Calculated properties

| Crystal | Space group | Functional | Result |
|---|---|---|---|
| CaYPd₆ | P4/mmm, no. 123 | r2SCAN | interband part of Im ε(ω) at a photon energy of 3 eV 18; interband part of Im ε(ω) at a photon energy of 5 eV 9.0 |
| Sr₂CoRu₃Si₄ | P4̄m2, no. 115 | r2SCAN | σ_abs/V for a small spherical nanoparticle in water at λ = 400–700 nm 17 μm²/μm³; σ_abs/V for a small spherical nanoparticle in water at λ = 700–1350 nm 8.6 μm²/μm³ |